DFT results

## vacancy-compensated Gd-doped Pca2₁ Hf0.5Zr0.5O2, Gd on 6.25% of cation sites and vacancies on 1.56% of O sites, (111) film, -2% biaxial strain, Hf15Zr15Gd2O63 SQS cell, homogeneous polarization switching with polar and spacer layers interchanged
DFT-PBEsol results
remark: the same calculation in r2SCAN+rVV10 missed its lab check; real films switch at far lower fields
intrinsic Ec from the steepest slope of the path (forward): 7.7 MV/cm
homogeneous-switching coercive field from the path's steepest slope, backward: 6.0 MV/cm

## rock-salt niobium carbide
DFT-r2SCAN results
a-axis length: 4.4818 Å
experiment: a = 4.47 Å (fcc, 298 K)